Simulation summary

The (100) surface of LaSnSe [I4/mmm] (film 4.2 angstroms in thickness) was studied in r2SCAN+SOC (remark: doubtful: it includes the strain energy of another functional's geometry), where its surface energy equals 0.69 J/m².